According to DFT (r2SCAN), rhombohedral Sc3Cu7Zn2 (space group R-3m) has an E_f of -0.2 eV per atom.

At the DFT (r2SCAN) level, hexagonal LuAP (LuAlO3) (space group P6_3/mmc) shows an E_f of -3.5 eV per atom.

At the DFT (r2SCAN) level, tetragonal Hf2NbZn3 (space group P4/mmm) shows an E_f of -0.1 eV per atom.

At the DFT (r2SCAN) level, BPSe4 (space group I-4) shows an E_f of -0.1 eV per atom.

At the DFT (r2SCAN) level, Nb2Co2GaBi (space group I-42d) shows an E_f of -0.2 eV per atom.

At the DFT (r2SCAN) level, orthorhombic Ti5VNi4 (space group Pmma) shows an E_f of -0.3 eV per atom.

At the DFT (r2SCAN) level, Au4Sb (space group Imma) shows an E_f of 0.1 eV per atom.

At the DFT (r2SCAN) level, tetragonal Ti10CoSnSb4 (space group I422) shows an E_f of -0.5 eV per atom.

According to DFT (r2SCAN), tetragonal SrPd4SnP2 (space group P4/mmm) has an E_f of -0.7 eV per atom.

At the DFT (r2SCAN) level, cubic sodium hexafluorotantalate (NaTaF6) (space group Fm-3m) shows an E_f of -3.5 eV per atom.

At the DFT (r2SCAN) level, orthorhombic cesium 5-azidotetrazolate (CsCN7) (space group P2_12_12_1) shows an E_f of 0.2 eV per atom.

According to DFT (r2SCAN), monoclinic Y5Sc2 (space group C2/c) has an E_f of 0.0 eV per atom.

According to DFT (r2SCAN), orthorhombic Ti5MnPt6 (space group Immm) has an E_f of -0.9 eV per atom.

According to DFT (r2SCAN), tetragonal La2Pd3CuGa4 (space group P-4m2) has an E_f of -0.8 eV per atom.

According to DFT (r2SCAN), monoclinic Li5BiSi2O8 (space group C2) has an E_f of -2.4 eV per atom.

At the DFT (r2SCAN) level, Dy3Se4 (space group I-43d) shows an E_f of -2.1 eV per atom.

At the DFT (r2SCAN) level, monoclinic Zr5Pt (space group Cm) shows an E_f of -0.3 eV per atom.

At the DFT (r2SCAN) level, monoclinic LaMoO4Br (space group Pc) shows an E_f of -2.7 eV per atom.

At the r²SCAN+rVV10 level, monoclinic CoCr3Te8 (space group C2/m) shows an E_f of -0.3 eV per atom.

At the r²SCAN+rVV10 level, C5H8ClNO3 (space group P212121) shows an E_f of -0.5 eV per atom.

At the r²SCAN+rVV10 level, monoclinic Na2LaHoTe4 (space group P2/m) shows an E_f of -1.6 eV per atom.

According to r²SCAN+U, tetragonal Ag3Ni2F7 (space group I4/mmm) has an E_f of -1.7 eV per atom.

According to DFT (r2SCAN), rhombohedral ZrMoZn (space group R-3m) has an E_f of -0.2 eV per atom.

At the DFT (r2SCAN) level, CaCu3Sn2 (space group C2/m) shows an E_f of -0.2 eV per atom.